{"compound": "HfO2", "system": "Hf knock-on, baddeleyite, monoclinic angle β = 99°, a < b < c, 7 O nearest neighbours, 192-atom box at 0 K, PKA kicked along [-0.66 0.46 -1], 10° off the direction to a bonded neighbour, path passing 0.4 Å from the O atom 2.2 Å in front, single trajectory with a 61.6 eV PKA", "method": "r2SCAN", "remark": "not checked against measurements", "stored energy of the relaxed damage [eV]": 12.94}
{"compound": "BN", "space_group": "F-43m", "system": "recoiling B atom, bonded to 4 N, 184-atom cell at 0 K, kicked along [0.34 0.92 -1], 49° from pointing at a bonded neighbour, on a line that passes 0.6 Å from the B atom 2.5 Å ahead, one trajectory after a recoil of 74 eV", "method": "PBEsol on r2SCAN geometries", "remark": "not checked against measurements", "stored energy of the relaxed damage [eV]": 14.04}
{"compound": "AlSb", "space_group": "F-43m", "system": "Al knock-on, E_PKA = 14.3 eV, single run, coordination 4 Sb, 144-atom box, 0 K, recoil angle ≈3° to [100] and 53° to a PKA-to-neighbor bond vector, impact parameter b = 2.0 Å for Sb 4.7 Å ahead", "method": "PBEsol on r2SCAN geometries", "remark": "not checked against measurements; run without spin, though a magnetic state lies lower", "stored energy of the relaxed damage [eV]": 3.81}
{"compound": "Sb2Te3", "system": "Te knock-on, Bi2Te3-type, 3 Sb nearest neighbours, 140 atoms, 0 K, lattice fixed at r2SCAN+rVV10, PKA launched about 3° off [11-20], 42° away from a bonded neighbour, passing 0.2 Å from the Te atom lying 4.3 Å ahead", "method": "r2SCAN molecular dynamics", "remark": "not checked against measurements", "stored energy E_stored of the relaxed displacement damage from a primary knock-on atom of 8.29 eV [eV]": 2.28, "stored energy E_stored of the relaxed displacement damage from a primary knock-on atom of 11.9 eV [eV]": 2.28, "stored energy E_stored of the relaxed displacement damage from a primary knock-on atom of 13.1 eV [eV]": 3.37, "stored energy E_stored of the relaxed displacement damage from a primary knock-on atom of 14.3 eV [eV]": 3.34}
{"compound": "InP", "space_group": "F-43m", "system": "recoiling P atom, bonded to 4 In, 144-atom cell at 0 K, kicked along [0.75 0.4 1], 54° from pointing at a bonded neighbour, on a line that passes 1.4 Å from the P atom 3.9 Å ahead, one trajectory after a recoil of 10.9 eV", "method": "HSE06 on r2SCAN geometries", "remark": "not checked against measurements", "stored energy of the relaxed damage [eV]": 3.22}
{"compound": "InGaAs2", "system": "As knock-on, zinc blende, CuAu-type order, NN shell 2 Ga + 2 In, N = 144 atoms, 0 K, recoil direction d = [-1, 0.89, 0.53] at 12° to the nearest bond, impact parameter 0.5 Å w.r.t. the Ga atom 2.4 Å ahead, one trajectory, E_recoil = 10.9 eV", "method": "RPBE on r2SCAN geometries", "remark": "not checked against measurements", "stored energy of the relaxed damage [eV]": 3.89}